Computed values

## LuNaSe2 (11-20) surface (space group No. 166), 8.0 Å slab
TASK results
electron affinity: 1.72 eV

## PbCa4Te5 (100) surface (space group No. 139), 4.5 Å slab
DFT (PBEsol) results
electron affinity: 3.03 eV

## CaSrTe4 (100) surface (space group No. 125), 6.8 Å slab
r2SCAN meta-GGA results
electron affinity: 3.96 eV

## PdAsS (space group P213), (001) surface, 11.8 Å film
r2SCAN+SOC results
electron affinity: 5.08 eV

## AuScBaSe3 (010) surface (space group No. 11), 6.1 Å slab
HISS results
electron affinity: 3.02 eV

## palladium(II) selenite, two-dimensional (2D) nanosheet
BLYP results
electron affinity: 4.13 eV

## disodium chromate (100) surface (space group No. 121), 5.5 Å slab
HSE12s results
electron affinity: 2.77 eV

## Pt2Hf2S3Se5, neutral S_Pt defect in a sheet, supercell size: 36 atoms
HSE06 hybrid DFT results
remark: doubtful
electron affinity: 4.71 eV

## Ge2SSe (space group Pmc21), sheet, 1 layer
PBE0@PBE results
electron affinity: 2.82 eV

## CdCaBaAs2 (110) surface (space group No. 36), 8.6 Å slab
HSE06 hybrid DFT results
electron affinity: 2.03 eV

## AgP2BiSe6 (space group No. 148), two-dimensional (2D) nanosheet, 2 layers thick
r2SCAN+rVV10 results
electron affinity: 3.96 eV

## titanium(II) bromide (space group No. 12), two-dimensional (2D) nanosheet, 1L
r2SCAN+D3(BJ) results
electron affinity: 4.23 eV